Compound, Space group, Functional, Real permittivity ε′ at 633 nm, Imaginary part of the dielectric function at 633 nm
SrPtGe, P213, r2SCAN meta-GGA, 1.3, 18
Sc8GeP3Se4, R-3m, r2SCAN meta-GGA, 5.9, 9.0
TmAuGe, P6_3mc, r2SCAN meta-GGA, 23, 24
Y3V2N6, I4/mmm, r2SCAN meta-GGA, 13, 7.7
Pd12CuGa3, P4/mmm, r2SCAN meta-GGA, -8.3, 22
Y2Ir2Sn, Immm, r2SCAN meta-GGA, 4.3, 13
Ca2Au9Ga3, C222, r2SCAN meta-GGA, -15, 16
Ba2AgZn4In3, P-4m2, r2SCAN meta-GGA, -7.9, 20
SrPdSn2, Cmcm, r2SCAN meta-GGA, 3.3, 14
Sn3Se, Pmm2, r2SCAN+rVV10, -3.7, 28
Ca3Zn2Al4, C2/m, r2SCAN meta-GGA, -9.0, 22
La4Te7, P-42m, r2SCAN+rVV10, 8.5, 2.7